Q: What does hybrid DFT (HSE06) give for Tb2HfS5 [#62] (remark: 4f levels left out)?
A: The calculated smallest valence-to-conduction band separation at the same k-point is 1.96 eV, the calculated Eg (with SOC) is 1.92 eV and the calculated spin-orbit-corrected direct band-gap energy is 1.92 eV.

Q: What does hybrid DFT (HSE06) give for CaN2I2 [#12]?
A: The calculated smallest valence-to-conduction band separation at the same k-point is 5.57 eV, the calculated Eg (with SOC) is 4.53 eV and the calculated spin-orbit-corrected direct band-gap energy is 5.27 eV.

Q: What does hybrid DFT (HSE06) give for KTlTe5 [#8]?
A: The calculated smallest valence-to-conduction band separation at the same k-point is 0.72 eV, the calculated Eg (with SOC) is 0.29 eV and the calculated spin-orbit-corrected direct band-gap energy is 0.68 eV.

Q: What does hybrid DFT (HSE06) give for KCu2H3 [#63]?
A: The calculated smallest valence-to-conduction band separation at the same k-point is 3.00 eV and the calculated Eg (with SOC) is 2.65 eV.

Q: What does DFT (r2SCAN) give for Fr3LiIrO4 [#15]?
A: The calculated smallest valence-to-conduction band separation at the same k-point is 1.23 eV and the calculated Eg (with SOC) is 1.07 eV.

Task: estimate the hybrid DFT (HSE06) result for MgV2O2F8 [#12].
Answer: calculated smallest valence-to-conduction band separation at the same k-point 5.42 eV and calculated Eg (with SOC) 5.42 eV

Task: estimate the hybrid DFT (HSE06) result for LaPtO3 [#11].
Answer: calculated smallest valence-to-conduction band separation at the same k-point 0.76 eV

Task: estimate the hybrid DFT (HSE06) result for C12H10Br2Te [#80].
Answer: calculated smallest valence-to-conduction band separation at the same k-point 3.74 eV, calculated Eg (with SOC) 3.53 eV and calculated spin-orbit-corrected direct band-gap energy 3.60 eV

Q: What does hybrid DFT (HSE06) give for VCl3·6H2O [#14]?
A: The calculated smallest valence-to-conduction band separation at the same k-point is 3.45 eV.

Q: What does hybrid DFT (HSE06) give for Cs2SnSeS2 [#12]?
A: The calculated smallest valence-to-conduction band separation at the same k-point is 3.22 eV, the calculated Eg (with SOC) is 3.08 eV and the calculated spin-orbit-corrected direct band-gap energy is 3.15 eV.

Q: What does hybrid DFT (HSE06) give for Ca2MgBiSb [#36]?
A: The calculated smallest valence-to-conduction band separation at the same k-point is 1.09 eV, the calculated Eg (with SOC) is 0.35 eV and the calculated spin-orbit-corrected direct band-gap energy is 0.80 eV.

Task: estimate the hybrid DFT (HSE06) result for NaRhTeO6 [#163].
Answer: calculated smallest valence-to-conduction band separation at the same k-point 1.22 eV